First-principles data

reaction Ru(CH3)Cp(CO)2* + O* → Ru(CH2)Cp(CO)2* + OH* on Ru(0001); harmonic transition-state theory on rev-vdW-DF2 (remark: this method missed its lab check on barriers); log10 of the forward rate constant in s⁻¹ (200 °C, per site at unit coverages): 0.0; log10 of the forward rate constant in s⁻¹ (300 °C, per site at unit coverages): 2.2; log10 of the forward rate constant in s⁻¹ (400 °C, per site at unit coverages): 3.8; log10 of the backward rate constant in s⁻¹ (300 °C, per site at unit coverages): 2.2
H_i defect in amorphous In-Ga-Zn oxide, cation ratio In:Ga:Zn = 2:2:1, Fermi level at the conduction band minimum, against ½H2; HISS (remark: a learned potential made the glass; not checked against measurements); standard deviation over samples of the formation energy at the most stable site (charge +1): 0.20 eV; standard deviation over samples of the formation energy at the most stable site (charge -1, counting only the hydride at -1): 0.30 eV